formula  symmetry  case  theory  remark  result
CoB  Cmcm  -  rev-vdW-DF2  doubtful: it includes the strain energy of another functional's geometry  formation energy -0.40 eV/atom
NbS₂  -  sheet  r2SCAN  -  work function 6.17 eV